Computed values

Compound; Symmetry; System; Method; Remark; no-phonon line energy for hole trapping by the defect in charge state +3 [eV]; Relaxation energy E_rel (hole capture, initial charge +3) [eV]; Average phonon energy for hole capture in charge state +3 [meV]; Lower-bound Huang-Rhys factor for capture of a hole by the defect with charge +3; Classical barrier height Eb for nonradiative h⁺ capture at q = +3 [eV]; Emission peak energy for radiative hole capture in charge state +3 [eV]
WO3; P21/c; interstitial Ru; HSE06; further charges may be stable; 1.88; 1.02; 68; 15.1; 0.18; 0.86